Formula; Symmetry; System; Method; Result
Ti3Zn2O; P4132; -; r2SCAN meta-GGA; a-axis lattice constant 6.800 Å
La5GeSe4; #87; neutral missing lanthanum atom (VLa) (next to 2 Ge and 4 Se), 30-atom supercell, referenced to the pure elements; r2SCAN meta-GGA; E_f 3.36 eV